Calculated properties

Within rev-vdW-DF2//r2SCAN+rVV10, AlCl₃ adsorbed at a fluorinated α-Al₂O₃(0001) surface carrying 5.1 singly coordinated and 5.1 bridging F atoms per nm² (coverage 0.73 per nm², intact) (remark: not checked against measurements; counts from the monomer, though the vapour can be largely dimers) is found to have an adsorption energy (negative if bound) of -1.35 eV.
Within r2SCAN+rVV10//rev-vdW-DF2, atomic I adsorbed on Si-terminated C54-TiSi2(111) precovered with 17.6 Ti per nm² (1.36 nm² cell) (remark: the same calculation in rev-vdW-DF2 missed its lab check on clean surfaces; the program warned about an electronic state) is found to have an adsorption energy E_ads (negative = bound) of -4.18 eV and a change in adsorption energy relative to the clean surface (positive = weaker binding) of -1.73 eV.
BCl3 adsorbed on amorphous SiO2 with 4.1 OH per nm² (coverage 0.69 per nm², intact) was studied in CCSD(T)-corrected RPA+rSE//r2SCAN+rVV10 (remark: not checked against measurements; one small patch, and a learned potential made the glass; the surface is metastable, as it has a lower form), where its adsorption energy (negative if bound) equals -0.73 eV.
Within RPBE, bromine adatom on a clean iridium (111) surface (coverage 0.98 per nm²) (remark: the same calculation in r2SCAN+rVV10 missed its lab check) is found to have an adsorption energy (negative if bound) of -2.39 eV and an energy of adsorption from half an isolated Br₂ molecule of -1.27 eV.
SOCl₂/hydroxylated anatase TiO₂(001), terminal OH density 4.7 nm⁻² (coverage 0.78 per nm², intact) was studied in rev-vdW-DF2//r2SCAN+rVV10 (remark: not checked against measurements; the real surface's reconstruction is left out), where its adsorption energy (negative if bound) equals -0.45 eV.
Within HSE06-D3//r2SCAN+rVV10, BCl₃ adsorption on GaN(0001) covered by NH₂ on 0.75 and NH₃ on 0.25 of the top Ga atoms (coverage 0.95 per nm², intact) (remark: not checked against measurements; the slab has an unscreened polarization field) is found to have an adsorption energy (negative if bound) of -1.12 eV.
Within r2SCAN+rVV10, TMA on the clean Ru(0001) surface (coverage 0.99 per nm², intact) (remark: this method missed its lab check; counts from the monomer, though the vapour can be largely dimers; at best metastable, as a reacted form is lower in r2SCAN+rVV10) is found to have an adsorption energy (negative if bound) of -2.29 eV.
Within rev-vdW-DF2, 1,2,4-triazole adsorbed on TiN(111), with a full layer of O in the places of the next N, and H on one O in three (coverage 1.08 per nm², intact) (remark: not checked against measurements; an idealized termination) is found to have an adsorption energy (negative if bound) of -0.90 eV.
acetylacetone (enol) adsorbed on Si(100)-(2×1), with one H on each dimer atom (coverage 0.85 per nm², intact) was studied in HSE06-D3//r2SCAN+rVV10 (remark: not checked against measurements; at best metastable, as a reacted form is lower in r2SCAN+rVV10), where its adsorption energy (negative if bound) equals -0.44 eV.
Within r2SCAN+rVV10, tricarbonyl(1,3-cyclohexadiene)ruthenium adsorbed on bare Co(0001) (coverage 1.19 per nm², intact) (remark: this method missed its lab check) is found to have an adsorption energy (negative if bound) of -2.82 eV.
Within r2SCAN+rVV10, aniline adsorbed on fluorinated monoclinic HfO2(001), with 7.6 bridging F per nm² (coverage 0.95 per nm², intact) (remark: not checked against measurements; one of several forms of this termination; the surface is metastable, as it has a lower form) is found to have an adsorption energy (negative if bound) of -1.63 eV.
Within HSE06-D3//r2SCAN+rVV10, ZrCl4 adsorbed on amorphous Si3N4 with 4.3 NH2 and 4.3 NH per nm² (coverage 0.86 per nm², intact) (remark: not checked against measurements; one small patch, and a learned potential made the glass; the surface is metastable, as it has a lower form) is found to have an adsorption energy (negative if bound) of -2.35 eV.
Within rev-vdW-DF2//r2SCAN+rVV10, Si(OEt)4 adsorbed on bare bixbyite In2O3(111) (coverage 0.56 per nm², intact) (remark: not checked against measurements) is found to have an adsorption energy (negative if bound) of -1.75 eV.
NO adsorbed on Si0.5Ge0.5(100)-(2×1), with one H on each dimer atom (coverage 0.82 per nm², intact) was studied in ωB97M-V//r2SCAN+rVV10 (remark: not checked against measurements; one random arrangement of the alloy; at best metastable, as a reacted form is lower in r2SCAN+rVV10), where its adsorption energy (negative if bound) equals -0.13 eV.
MoI4 adsorbed on Mo(321) was studied in optB88-vdW//rev-vdW-DF2 (remark: the same calculation in rev-vdW-DF2 missed its lab check; some starts fell apart, so it may be short-lived), where its adsorption energy E_ads (negative = bound) equals -6.70 eV and its E_form (ref. Mo(s), HI(g), H₂(g)) equals -7.97 eV.
Within r2SCAN+rVV10//rev-vdW-DF2, N₂H₄ on Hf/N-terminated HfN(100) (remark: the same calculation in rev-vdW-DF2 missed its lab check; the program warned about an electronic state) is found to have an adsorption energy E_ads (negative = bound) of -1.60 eV and a formation energy referenced to gas-phase NH₃ and H₂ of 0.45 eV.
Ni(CO)₄ on Ni/Si-terminated NiSi(111) was studied in RPBE//rev-vdW-DF2 (remark: the same calculation in rev-vdW-DF2 missed its lab check; some starts fell apart, so it may be short-lived), where its adsorption energy E_ads (negative = bound) equals 0.50 eV and its formation energy (reference phases: Ni(s), CH₄(g), H₂O(g), H₂(g)) equals 8.72 eV.
SiH₃CH₃(ads) on Si-terminated WSi₂(112), tetragonal phase was studied in rev-vdW-DF2 (remark: this method missed its lab check), where its adsorption energy E_ads (negative = bound) equals -0.31 eV and its E_form (ref. CH₄(g), SiH₄(g), H₂(g)) equals -0.07 eV.
Within ωB97M-V//r2SCAN+rVV10, CF₂ on bare wurtzite-structured ZnO(101̄0) (coverage 0.75 per nm², intact) (remark: not checked against measurements; a bond of the surface opens) is found to have an adsorption energy (negative if bound) of -2.20 eV.
CO adsorbed on Si-terminated tetragonal MoSi2(112) precovered with 12.1 O per nm² (1.24 nm² cell) was studied in optB88-vdW//rev-vdW-DF2 (remark: the same calculation in rev-vdW-DF2 missed its lab check on clean surfaces; the surface itself rearranges; the layer has a lower arrangement that the search missed; may include a further rebuilding of the surface), where its adsorption energy E_ads (negative = bound) equals -0.72 eV and its change in adsorption energy relative to the clean surface (positive = weaker binding) equals 0.02 eV.
AlCl3 adsorbed on fluorinated MgO(111), with 13.1 bridging F per nm² (coverage 1.09 per nm², intact) was studied in r2SCAN+rVV10 (remark: not checked against measurements; counts from the monomer, though the vapour can be largely dimers), where its adsorption energy (negative if bound) equals -0.62 eV.
Within rev-vdW-DF2//r2SCAN+rVV10, HCl adsorbed on the bare (111) surface of Ge in a (2×2) adatom plus rest-atom reconstruction (coverage 0.60 per nm², intact) (remark: the same calculation in r2SCAN+rVV10 missed its lab check) is found to have an adsorption energy (negative if bound) of -0.27 eV.
Within rev-vdW-DF2, PH₃ on clean β-Mo₂N(001) (coverage 0.69 per nm², intact) (remark: the same calculation in r2SCAN+rVV10 missed its lab check; the surface is metastable, as it has a lower form; at best metastable, as a reacted form is lower in r2SCAN+rVV10) is found to have an adsorption energy (negative if bound) of -1.21 eV.